First-principles data

Formula	Space group	System	Method	Remark	Result
CoPtNiAl₃	#12	Ir-for-Pt substitution (Ir_{Pt}), substituted fraction x = 1/4	DFT-r2SCAN	doubtful	net spin magnetic moment per cell 6.066 μ_B
InGaSeTe	P-6m2	P substituting for Te, 1 in 8	PBE+D3(BJ)	doubtful: the moment doesn't fit the electron count, so bands are partly filled on this k-mesh	net spin magnetic moment per cell 0.556 μ_B; highest spin moment of any atom 0.044 μ_B